DFT results

As2O2S in C2, No. 5 (+4.5% biaxial strain in the (001) plane) was studied in HSE06+BSE, where its exciton binding energy (lowest direct state) equals 0.726 eV, its energy of the lowest optically active exciton equals 3.138 eV and its RI at 589 nm (incl. excitons) equals 2.404.

Within G0W0+BSE, O8SSeTe2 in Cm, No. 8 is found to have an exciton binding energy (lowest direct state) of 0.498 eV, an energy of the lowest optically active exciton of 4.369 eV and a RI at 589 nm (incl. excitons) of 2.217.

Within HSE06+BSE, Ag2C2CdO6 in P-3, No. 147 is found to have an exciton binding energy (lowest direct state) of 0.837 eV, an energy of the lowest optically active exciton of 3.311 eV and a RI at 589 nm (incl. excitons) of 1.894.

Within HSE06+BSE, La2MgO6Zr in R-3, No. 148 (+0.5% biaxial strain in the (0001) plane) (remark: doubtful) is found to have an exciton binding energy (lowest direct state) of 0.685 eV, an energy of the lowest optically active exciton of 5.444 eV, a threshold energy for strong absorption (10 per micrometer) of 5.511 eV, a spectral reflectance at 589 nm of 13.37 % and an index of refraction at 589 nm of 2.153.

Within HSE06+BSE, F3HLi4 in Pm-3m, No. 221 is found to have an exciton binding energy (lowest direct state) of 1.663 eV, an energy of the lowest optically active exciton of 6.963 eV and a RI at 589 nm (incl. excitons) of 1.597.

C2H9N4O4As in Cc was studied in HSE06+BSE, where its exciton binding energy (lowest direct state) equals 2.617 eV, its energy of the lowest optically active exciton equals 4.723 eV and its RI at 589 nm (incl. excitons) equals 1.750.

Within G0W0+BSE, C4H11NO2Te in Pmn2_1, No. 31 is found to have an exciton binding energy (lowest direct state) of 1.526 eV, an energy of the lowest optically active exciton of 4.667 eV and a RI at 589 nm (incl. excitons) of 1.659.

BiMg2O6P in Cmcm, No. 63 was studied in HSE06+BSE, where its exciton binding energy (lowest direct state) equals 1.062 eV, its energy of the lowest optically active exciton equals 4.050 eV and its RI at 589 nm (incl. excitons) equals 1.994.

F6MoSb in R-3, No. 148 was studied in HSE06+BSE, where its exciton binding energy (lowest direct state) equals 3.346 eV and its energy of the lowest optically active exciton equals 2.968 eV.

Within HSE06+BSE, SO2 in Aea2 (at 3 GPa) is found to have an exciton binding energy (lowest direct state) of 3.083 eV and an energy of the lowest optically active exciton of 1.796 eV.

NaLi3Nb4O12 in Im-3m was studied in HSE06+BSE, where its exciton binding energy (lowest direct state) equals 0.394 eV and its RI at 589 nm (incl. excitons) equals 2.459.

Ba2GeO6Ti in P4/mmm, No. 123 was studied in G0W0+BSE, where its exciton binding energy (lowest direct state) equals 0.585 eV, its spectral reflectance at 589 nm equals 15.31 % and its index of refraction at 589 nm equals 2.285.

Within HSE06+BSE, AgAlSiO4 in I-4 is found to have an exciton binding energy (lowest direct state) of 1.226 eV, an energy of the lowest optically active exciton of 3.547 eV and a RI at 589 nm (incl. excitons) of 1.730.

Na2O4RbRe in I-4, No. 82 was studied in HSE06+BSE, where its exciton binding energy (lowest direct state) equals 2.620 eV and its energy of the lowest optically active exciton equals 2.321 eV.

Within HSE06+BSE, calcium fluoride in P6_3/mmc, No. 194 is found to have an exciton binding energy (lowest direct state) of 1.124 eV, an energy of the lowest optically active exciton of 7.052 eV and a RI at 589 nm (incl. excitons) of 1.609. When CaF2 (Fm-3m) is measured, the exciton binding energy is 1 eV (single crystal, from exciton peak to conduction band bottom, spectra accuracy about 0.6 eV, X-ray emission/quantum yield spectra). When CaF2 (fluorite, Fm-3m) is measured, the refractive index is 1.4339 (at 589 nm).

BaBr6LaNa in P3, No. 143 (+1% biaxial strain in the (0001) plane, other dimensions held) was studied in HSE06+BSE (remark: doubtful), where its exciton binding energy (lowest direct state) equals 0.992 eV, its energy of the lowest optically active exciton equals 4.357 eV and its RI at 589 nm (incl. excitons) equals 2.035.